Calculations on tetragonal MoTi2VSi8 (space group #123) with DFT-r2SCAN yield a DOS within ~0.4 eV of E_F of 0.385 states/eV per atom.

Calculations on trigonal CoIrNi (space group #156) ([0001], [11-20] shear strain component = +1.5%) with DFT-PBEsol (remark: doubtful) yield a DOS within ~0.4 eV of E_F of 1.406 states/eV per atom, a highest spin moment of any atom of 1.604 μB, a strain energy per atom of 1.022 meV/atom and a shear stress τ of 1.825 GPa.